## V_O + 1H defect complex in low-density a-InGaZnO4, ρ = 5.24 g cm⁻³, mean over sites
HSE06 (relaxed in HSE06) + transition-state theory with r2SCAN prefactors results
remark: a learned potential made the glass; not checked against measurements
log10(rate/s⁻¹) at T = 100 °C, metal-bound H hopping to another metal by the lowest-barrier path, charge +1: -4.2
log10(rate/s⁻¹) at T = 250 °C, metal-bound H hopping to another metal by the lowest-barrier path, charge +1: 0.9
log10(rate/s⁻¹) at T = 400 °C, metal-bound H hopping to another metal by the lowest-barrier path, charge +1: 3.6

## one Au adatom on freestanding monolayer h-BN with a single V_B, in-plane lattice expanded by 4% biaxially
HSE06+rVV10 on r2SCAN+rVV10 geometries results
remark: the same calculation in r2SCAN+rVV10 missed its lab check
−ΔE_ads at the most stable site, relative to the free atom: 4.16 eV
energy at the penetration transition state, referenced to the free atom: -3.55 eV
energy at the global minimum site vs. adatom on the pristine sheet: -3.77 eV
saddle-point energy for permeation through the sheet, relative to an adatom on the pristine sheet: -3.16 eV

## Si-I, Sb_Si, charge +1, no free-carrier scattering, 1e20 defects/cm³
HSE06 (partly with r2SCAN force constants) + T-matrix and Boltzmann transport results
remark: the same calculation in r2SCAN missed its lab check on dopants that give free carriers
average defect scattering rate of 1 THz phonons from the force-constant difference alone: 0.0027 ns⁻¹
average defect scattering rate of 1.5 THz phonons from the force-constant difference alone: 0.017 ns⁻¹
average defect scattering rate of 2 THz phonons from the force-constant difference alone: 0.069 ns⁻¹
average defect scattering rate of 3 THz phonons from the force-constant difference alone: 0.92 ns⁻¹
average defect scattering rate of 4 THz phonons from the force-constant difference alone: 10 ns⁻¹
average defect scattering rate of 6 THz phonons from the force-constant difference alone: 9.1 ns⁻¹

## free pair of neutral lutetium and platinum atoms, lowest electronic state found, relative to the separate atoms
scalar-relativistic MP2 results
remark: not checked against measurements; lacks spin-orbit coupling, which matters here; far from CCSD(T), as second order isn't enough
pair interaction energy at an interatomic distance of 1.6 Å: 8.757 eV
pair interaction energy at an interatomic distance of 1.8 Å: -1.367 eV